According to HSE06 hybrid DFT, Ba5SrTi4O14 (space group Amm2) has a calculated smallest direct gap of 3.377 eV. According to DFT-LDA, ReWNb2Se8 (space group Pmm2, #25) has a net magnetic moment of 0.00 μB/atom. According to DFT (PBEsol), AgCd2AlSe4 (space group Fmm2) (remark: doubtful: it relaxed to a cell whose proportions differ from the given one's by over 8%) has a volume of 26.1 Å³/atom. According to r2SCAN meta-GGA, Sn4AlHg3 (space group Cmmm, #65) (remark: doubtful: it relaxed to a cell whose proportions differ from the given one's by over 8%) has a formation energy of 0.20 eV/atom. According to WC, InGeP (space group P63mc, #186) has a density of states within about 0.2 eV of the Fermi level of 0.427 states/eV per atom. According to DFT (PBEsol), HgSr2AsSb (space group Cmc21, #36) has a volume of 30.2 Å³/atom. At the r2SCAN meta-GGA level, ZnHg4SeTe4 (space group R3m, #160) ([0001] axis strained uniaxially by -1%) shows a lattice constant a of 4.546 Å, a lattice constant c of 55.00 Å, a density of 7.373 g/cm³, a mean distance to the nearest neighbour of 2.732 Å, a shortest distance from Hg to its first shell of neighbours of 2.666 Å and a longest distance from Hg to its first shell of neighbours of 2.834 Å. At the HSE06 hybrid DFT level, Hg3Cd2S4Se (space group Imm2, #44) shows a volume of 26.5 Å³/atom. At the HLE17 level, Cu3NO3Se (space group R3c, #161) shows a mean electron effective mass of 0.71 m_e. At the DFT (PBEsol) level, AuLi3I4 (space group Amm2, #38) shows a volume of 31.8 Å³/atom. At the MACE-MPA-0 (machine-learned potential) level, NiPtIr4 (space group Pm, #6) shows a formation energy of 0.07 eV/atom. According to DFT-LDA, CuRbF6 (space group R-3m, #166) (remark: doubtful) has a mean electron effective mass of 3.42 m_e.